DFT results

Crystal & Space group & Case & Method & Result \\
\hline
rhombohedral SrAgBi & R$\bar{3}$m, No. 166 & (11$\bar{2}$0) face, 5.0 Å thin film & SevenNet-0 (machine-learned potential) & surface energy 0.48 J/m² \\
tetragonal TaV$_{2}$Fe$_{3}$ & P4/mmm, No. 123 & - & r2SCAN & lattice constant a 2.810 Å; lattice constant c 9.338 Å \\